HSE06 gives the Sn-Mg pair (Sn_C–Mg_C) in cubic diamond (carbon) (charge state +2, S = 1, approximately C_3v symmetry) (remark: such values missed their lab check; probably depends on the cell's size; not corrected for spin contamination) a ZFS parameter D (spin-spin only) of 863 MHz and an absolute value of the rhombic ZFS parameter E (spin-spin part) of 0.00 MHz.
PBEsol on HSE06 geometries predicts that N on O's site next to a vacancy of Al in θ-Al2O3 [C2/m] (charge -2, spin 1, on the Al site with 4 O at a mean 1.77 Å and the O site with 3 Al at a mean 1.83 Å, about Cs symmetry) (remark: such values missed their lab check; not corrected for spin contamination) has a ZFS parameter D (spin-spin only) of 41741 MHz and an absolute value of the rhombic ZFS parameter E (spin-spin part) of 317 MHz.